formula  space group  method  remark  net magnetic moment μ [μ_B/atom]
SrMgIn6  Fm-3m  r²SCAN  -  0.0
caesium thorate (Cs2ThO3)  P63/mcm  r²SCAN  -  0.0
CuTeI  P21/c  r2SCAN+rVV10  -  0.0
BaNb2O5  Cmmm  r²SCAN  -  0.0
TlCuSe2  P-4m2  r2SCAN+rVV10  -  0.0
SrBeSiO4  I-4  r2SCAN+rVV10  -  0.0
CaBePH  P3m1  HSE  -  0.0
SrPd5  P6/mmm  r²SCAN  -  0.0
Nb2SnB  P63/mmc  r²SCAN  -  0.0
LiSbTeO6  R3  vdW-DF-cx  -  0.0
3R-LaCuO2  -  HSE  -  0.0
Re2Cu8Al5  I4/mmm  r2SCAN+rVV10  -  0.0
Na2PdBr6  P-31m  rev-vdW-DF2  -  0.0
ZnGaON  Pmc21  r²SCAN  -  0.0
Ca2VN3  C2/c  r²SCAN  -  0.0
LiCePO  P4/nmm  r²SCAN  -  0.0
Nd14Ti15O39S12  Pmm2  r²SCAN  4f moments left out  0.0
LiScF4  P2/c  r²SCAN  -  0.0
LiZn2BO4  Pmc21  r²SCAN  -  0.0
Rb4BrF3  R-3m  r²SCAN  -  0.0
monoclinic LaBiOS2  -  r2SCAN+rVV10  -  0.0
silicon(IV) oxide (SiO2)  I-4m2  r2SCAN+rVV10  -  0.0
YZn3  Pnma  r2SCAN+rVV10  -  0.0
KSn2H  P3m1  r²SCAN  -  0.0
ZrAsTe  Immm  r²SCAN  -  0.0
OsPdAs4  Fdd2  GGA-PBEsol  -  0.0
Li5TiN3  Imm2  r²SCAN  -  0.0
LuBeF5  I212121  r²SCAN  -  0.0
V2Re2OsSi  P-3m1  r²SCAN  -  0.0
MgS2  P-421m  r²SCAN  -  0.0
RbNaTiSe3  C2/c  r2SCAN+rVV10  -  0.0
calcium titanium trioxide (CaTiO3)  P4/mbm  r²SCAN  -  0.0